Computed values

SeOCl2 (Pca21) by TASK => mh* (harmonic average over directions) 2.948 m_e
RbTaF6 (Cmme), pressure: 2.5 GPa by r2SCAN+D3(BJ) (remark: doubtful) => mh* (harmonic average over directions) 3.385 m_e
La2PbHfO6 (R3) by DFT-PBEsol => mh* (harmonic average over directions) 2.987 m_e, 50th-percentile optical transition energy 6.896 eV
C16H4Cl4N4 (P-1), under biaxial strain of +1% in the (001) plane by r2SCAN+D3(BJ) (remark: doubtful) => mh* (harmonic average over directions) 1.711 m_e
Na2PtC6N6 (P-31m), (0001)-plane biaxial strain: +1.5%, cell clamped out of plane by mTASK (remark: doubtful) => mh* (harmonic average over directions) 4.530 m_e
C4H5ClN2O4 (P2_1/c), pressure: 6 GPa by HSE06+D3 (remark: doubtful) => mh* (harmonic average over directions) 4.067 m_e
C8H18N2O4 (C2/m), pressure: 2 GPa by GLLB-SC (remark: doubtful) => mh* (harmonic average over directions) 2.002 m_e
Sn3SiS4Se4 (P2/m), under biaxial strain of +0.75% in the (100) plane by rev-vdW-DF2 => mh* (harmonic average over directions) 0.826 m_e, strain energy per atom 1.096 meV/atom, average of the two in-plane principal stresses (tension taken as positive) 1.014 GPa